Simulation summary

Calculations on LaYMnRh2 (space group Pmmm, orthorhombic) with SevenNet-l3i5 (machine-learned potential) yield a V/N of 21.3 Å3/atom.
Calculations on C16H24F4CuN2 (space group C2, monoclinic) with rVV10 yield a G_Hill of 6.14 GPa, a VRH Young's modulus of 16.33 GPa, a maximum local spin moment of 0.683 μB and a Poisson's ratio (Hill) of 0.330.
Calculations on mercury dichloride (space group P-3m1, trigonal) with r²SCAN+D4 (remark: doubtful: it includes the strain energy of another functional's geometry) yield a relative energy E_rel (reference: Pnma structure) of 26.79 meV atom⁻¹.
With WC, we obtain for Cr2Co (space group Fd-3m) (on the lattice of Cr2Ru) a net magnetization of 0.21 μB per atom.
With rSCAN, we obtain for RbLiGeF6 (space group P312, trigonal) (+2% (11-20) biaxial strain) a calculated smallest direct gap of 7.099 eV.
With r2SCAN, we obtain for Ru2RhNi2Ga5 (space group R-3m) (+0.5% uniaxial strain along [0001]) a mean density of states in a window of roughly ±0.2 eV centred on EF of 0.387 states/eV per atom, an energy relative to the unstrained structure of 0.205 meV atom⁻¹ and a uniaxial stress (+ tensile, − compressive) of 1.150 GPa.
Calculations on ZnBeSeTe (space group P3m1, trigonal) with r2SCAN yield a V/N of 22.8 Å3/atom.
With PET-OMAD-S (machine-learned potential), we obtain for V2SiGe (space group Pmmm) a G_Hill of 73.87 GPa, a VRH Young's modulus of 193.6 GPa, a Poisson's ratio (Hill) of 0.311, a longitudinal wave speed cL in a polycrystal of 6.516 km s⁻¹, an aggregate shear-wave velocity VS of 3.415 km s⁻¹ and an elastic Debye temperature θD of 480.2 K.